DFT results

We ran DFT (PBEsol) on Mn at the [1-10] Σ19 (331) symmetric tilt GB in fcc Cu (solute coverage of 0.9 nm⁻²) (remark: the same calculation in r2SCAN missed its lab check) and found that its most negative segregation energy among the sites, from the most stable site in bulk Cu (negative = attractive) is -0.16 eV.